Simulation summary

crystal & symmetry & case & functional & remark & electron affinity [eV] \\
\hline
GeSiO$_{4}$ & I4$_{1}$md & (1 1 0) face, film thickness 6.5 Å & PBEsol+D3(BJ) & - & 5.46 \\
Ga$_{2}$TeSe & P3m1 & 2D sheet, 3 monolayers & HSE06@PBE & doubtful & 4.13 \\
SnSi$_{5}$C$_{6}$ & P31m & (10$\bar{1}$0) face, film thickness 14.3 Å & hybrid DFT (HSE06) & - & 3.79 \\
LiBGeO$_{4}$ & I$\bar{4}$ & (1 0 0) face, film thickness 11.3 Å & DFT (r2SCAN) & - & 3.26 \\